| formula | case | theory | result |
|---|---|---|---|
| second transition state in the aqueous cleavage of the Si-O bond of Si(NHSiH3)2(OH)-OSiH3 (a cluster model of silicon oxynitride) by HF | 3 further explicit waters, etchant at 1 mol/L, associative path; at this point: H transfer | B3LYP-D4/C-PCM | silicon–oxygen separation along the bond to the leaving group 1.905 Å; magnitude of the imaginary frequency ν‡ 530 1/cm |
| third intermediate in the aqueous cleavage of the Si-O bond of SiF3-OSi(OH)3 (a cluster model of SiO2) by water (helped by H3PO4) | 3 further explicit waters, etchant at 1 mol/L, associative path; at this point: adduct | B3LYP-D4/C-PCM | silicon–oxygen separation along the bond to the leaving group 1.943 Å |
| the gas-phase reaction Si(CH3)3(OCH3) + Si(NH2)(OSiH3)3 → Si(CH3)3(NH2) + Si(OCH3)(OSiH3)3 | second reactant: a molecular model of an amino group on oxide; surface modeled: silicon oxynitride | ωB97X-D3(BJ) | internuclear separation of the reacting Si–O bond in the first reactant 1.66 Å; Mayer bond order in reactant 1 of the Si–O bond involved in the reaction 1.12; Hirshfeld charge of Si in the first reactant 0.43 e; length of the silicon–nitrogen bond that reacts in the second reactant 1.70 Å; Mayer bond index for the Si-N bond that reacts in the second reactant 1.31; Hirshfeld charge of the reacting Si atom in the second reactant 0.58 e |
| sixth transition state in the aqueous cleavage of the Si-O bond of Si(NH2)2(OH)-OSiH3 (a cluster model of silicon oxynitride) by HF with H3O⁺ | 3 further explicit waters, etchant at 1 mol/L, its parts already together, associative path; at this point: Si-O breaks | B3LYP-D4/C-PCM | silicon–oxygen separation along the bond to the leaving group 2.794 Å; magnitude of the imaginary frequency ν‡ 72 1/cm |